r²SCAN+DMFT at 600 K with a fixed double counting, paramagnetic, from the conductivity under 0.5 eV run on ZrMn4Al8 [I4/mmm, tetragonal], double counting: fixed, kelvin: 600, wavelength: 633 finished: plasma energy of the conductivity under 0.5 eV by DMFT = 4.00 eV
r2SCAN meta-GGA run on ordered Ga0.5Al0.5N [P3m1, trigonal], neutral point defect V_N finished: change of the net moment by a vacancy = 1 μB
r2SCAN meta-GGA run on CaSiH(0001) [R-3m, rhombohedral] (remark: on (0001), next to Ca and Si) finished: barrier to splitting gaseous H2 in r2SCAN = 0.371 eV, transition-state energy for splitting H2 in r2SCAN = 0.37 eV
r2SCAN meta-GGA run on Ni2MnGa [I4/mmm, tetragonal] finished: largest atomic moment = 3.62 μB, magnetisation = 1.15 T, size of the spin polarisation at Fermi level = 2 %, lead of parallel spins over the best other order = 60 meV per magnetic atom [experiment: Ni2MnGa (14M martensite): saturation magnetisation = 0.603 T (nominal composition); Ni2MnGa (Fm-3m): ordered moment = 2.27 μB (for Mn, 230 K, Mn on Mn site)]
r2SCAN meta-GGA run on HfFe3Co8Ga4 [R-3m], (11-20) surface finished: adsorption energy of whole N2 in r2SCAN = -1.10 eV
r2SCAN meta-GGA run on Ba2FeNbO6 [Fm-3m], neutral O vacancy finished: change of the net moment by a vacancy = 0.10 μB
r²SCAN+U run on Zn2Mo3O8(0001) [P63mc, hexagonal] (remark: may be polar) finished: surface energy = 1.05 J/m2
the study of a defect (r²SCAN+rVV10, against HSE06's band edges) run on Sb8Se3S9 [P-1], interstitial Cu finished: defect's formation energy in mid-gap, under the growth that favours it = 0.29 eV, interstitial's formation energy in mid-gap, from its element = 0.04 eV
HSE06 hybrid DFT run on BiMgO3 [R3, rhombohedral] finished: least vertical distance from the electrons' band to the next, near its edge, in HSE06, up to 5 eV = 2.21 eV
r2SCAN meta-GGA run on Mn6Co5Ga [Cmmm, orthorhombic] finished: magnetic moment = 2.26 μB/atom
r²SCAN+U+rVV10 run on murdochite-type Ni6MnO8 [Fm-3m] finished: formation energy = -1.36 eV/atom
r2SCAN meta-GGA run on Hf3Zr9O4 [R32] finished: density = 8.30 g/cm³, energy above competing phases = 4 meV/atom, cohesive energy = 6.61 eV/atom, states at Fermi level = 0.35 per eV per atom